orthorhombic AlW (space group No. 65); PW91; theoretical band gap: 0.00 eV
hexagonal K₃Sb, at 2 GPa; DFT (r2SCAN) (remark: doubtful); hole mass (harmonic mean over directions): 1.399 m_e
rhombohedral C₄PtSi₄Sn (space group No. 160); rev-vdW-DF2; volume: 12.4 Å³ per atom
ZrO2 (space group Pca21), -2% biaxial strain in the (001) plane; DFT (r2SCAN) (remark: doubtful); mean electron effective mass: 1.18 electron masses
rhombohedral BiNaO₃ (space group No. 161), started as R3c; LAK (remark: doubtful: it includes the strain energy of another functional's geometry); formation energy: -1.29 eV per atom
GaP; PBE+rVV10L; Poisson's ratio (Hill average): 0.235; Vickers hardness (empirical estimate): 7.724 GPa; longitudinal speed of sound in a polycrystal: 6.034 km/s; transverse speed of sound in a polycrystal: 3.551 km/s; elastic Debye temperature: 427.4 K [measured: Poisson's ratio = 0.31 (single crystal), hardness = 940 kgf/mm² (zincblende), longitudinal speed of sound = 6.32 km/s (298 K), transverse speed of sound = 3.75 km/s, Debye temperature = 446 K (sphalerite)]
monoclinic AsHgInS₃ (space group No. 9), on the lattice of AgHgAsS3; DFT-PBE; mean distance to the nearest neighbour: 2.419 Å; mean distance from the In site to its 4 nearest neighbours: 2.936 Å
orthorhombic CdMgO₄Zn₂ (space group No. 38); DFT-PBEsol; energy relative to the Pm order: -1.913 meV/atom
InSe, sheet; DFT-PBEsol; electron affinity: 4.37 eV
hexagonal NW (space group No. 187), -1% biaxial strain in the (0001) plane; WC; theoretical band gap: 0.00 eV
cubic CoNi (space group No. 221); r²SCAN+rVV10; net magnetic moment: 1.31 μB per atom [measured: Co0.5Ni0.5 (alloy, Fm-3m): saturation moment per atom = 1.14 μB]
tetragonal Ag₃Al₄ (space group No. 139); DFT (LDA); theoretical band gap: 0.00 eV